{"formula": "tetragonal Ba2TiRuO6", "sg": "P4/mmm", "case": "ε_biax = +1.5% in the (100) plane", "xc": "PET-OMat-S (machine-learned potential)", "mean atomic volume [Å³/atom]": 13.4}